CCSD(T)//PBE0-D3(BJ) predicts that the gas-phase reaction Rh(iPr-amd)(chd) → Rh(chd) + iPr-amd (chd: 1,3-cyclohexadiene, iPr-amd: N,N'-diisopropylacetamidinato) (remark: not checked against measurements; a structure keeps a stray imaginary mode) has a BDE_298 of 441.9 kJ mol⁻¹.